DFT results

CdPb3Te4 (Pm-3m), under biaxial strain of +1.6% in the (001) plane
functional: PET-OMAD-S (machine-learned potential)
energy relative to the unstrained cell: 5.806 meV/atom
mean in-plane stress, positive in tension: 1.738 GPa

In2Ga5AlN8 (Cm), +4.5% biaxial strain in the (100) plane
functional: DFT-PBEsol
lattice constant a: 21.50 Å
lattice constant b: 3.397 Å
lattice constant c: 5.909 Å
density: 5.738 g/cm³
mean distance to the nearest neighbour: 1.977 Å
shortest distance from N to its first shell of neighbours: 1.919 Å